Calculated properties

[HSE06 on r2SCAN geometries] InGaZnO4 (amorphous, quench rate = 270 K/ps), O atom (bonded to 2 In, 1 Ga and 1 Zn; 3.70 Å from the defect) at interstitial H (charge -1; as H on metal; nearest metals Ga at 1.6 Å, Zn at 2.3 Å, Zn at 2.5 Å, In at 3.1 Å and Ga at 3.1 Å) (remark: such values missed their lab check; a learned potential made the glass; usually not the lowest form at this charge): ¹⁷O quadrupole coupling constant (C_Q) = 1.73 MHz
[r2SCAN] amorphous In-Ga-Zn oxide (In:Ga:Zn = 2:2:1), O atom (bonded to 2 In, 1 Ga and 1 Zn; 2.36 Å from the defect) at interstitial H (charge +1; as a hydroxyl; nearest metals Zn at 2.3 Å, In at 2.5 Å, Zn at 2.6 Å, In at 2.6 Å and In at 2.8 Å) (remark: such values missed their lab check; a learned potential made the glass): ¹⁷O quadrupole coupling constant (C_Q) = 1.42 MHz, EFG asymmetry parameter η = 0.49
[LAK on r2SCAN geometries] amorphous oxide with a metal composition of In:Ga:Zn = 2:1:2, O atom (bonded to 3 In and 1 Zn; 3.25 Å from the defect) at an O vacancy (charge +2; the missing O was bonded to 2 In and 2 Zn; nearest metals In at 2.4 Å, Zn at 2.7 Å, In at 2.8 Å, Zn at 3.2 Å and In at 3.6 Å) (remark: such values missed their lab check; a learned potential made the glass; includes a lasting rearrangement of the glass; the sign means little, as η is near 1): ¹⁷O quadrupole coupling constant (C_Q) = -3.33 MHz
[HSE06 on r2SCAN geometries] amorphous In-Zn-O with In:Zn = 1:1, O atom (bonded to 2 In and 2 Zn at 1.95 to 2.18 Å), defect-free, quenched sample 4 (remark: such values missed their lab check; a learned potential made the glass; the sign means little, as η is near 1): ¹⁷O quadrupole coupling constant (C_Q) = -1.57 MHz
[HSE06 on r2SCAN geometries] amorphous oxide with a metal composition of In:Ga:Zn = 10:1:1, O atom (bonded to 3 In and 1 Zn; 3.84 Å from the defect) at an O vacancy (charge +2; the missing O was bonded to 4 In; nearest metals In at 2.1 Å, In at 2.4 Å, In at 2.6 Å, In at 2.6 Å and Zn at 3.4 Å) (remark: such values missed their lab check; a learned potential made the glass): ¹⁷O quadrupole coupling constant (C_Q) = -2.89 MHz
[r2SCAN] amorphous In-Zn-O with In:Zn = 1:3, O atom (bonded to 1 In and 3 Zn; 2.57 Å from the defect) at interstitial H (charge +1; as a hydroxyl; nearest metals Zn at 2.5 Å, Zn at 2.5 Å, Zn at 2.6 Å, Zn at 2.6 Å and Zn at 2.6 Å) (remark: such values missed their lab check; a learned potential made the glass; includes a lasting rearrangement of the glass): ¹⁷O quadrupole coupling constant (C_Q) = 2.77 MHz, EFG asymmetry parameter η = 0.39
[LAK on r2SCAN geometries] amorphous Ga-Zn-O with Ga:Zn = 1:1, O atom (bonded to 2 Ga and 2 Zn; 2.66 Å from the defect) at an O vacancy holding one H (charge -1; as H on metal; the missing O was bonded to 2 Ga and 2 Zn; nearest metals Ga at 1.3 Å, Zn at 1.8 Å, Zn at 2.1 Å, Zn at 3.2 Å and Zn at 3.4 Å) (remark: such values missed their lab check; a learned potential made the glass; metals trap two of the electrons, and in HSE06 such forms are almost never as stable as charge +1): ¹⁷O quadrupole coupling constant (C_Q) = 2.63 MHz
[LAK on r2SCAN geometries] amorphous oxide with a metal composition of In:Ga:Zn = 3:2:1, O atom (bonded to 4 In; 2.70 Å from the defect) at interstitial H (charge -1; as H on metal; nearest metals In at 1.9 Å, In at 1.9 Å, Zn at 2.7 Å, In at 3.2 Å and In at 3.3 Å) (remark: such values missed their lab check; a learned potential made the glass; usually not the lowest form at this charge): ¹⁷O quadrupole coupling constant (C_Q) = -3.10 MHz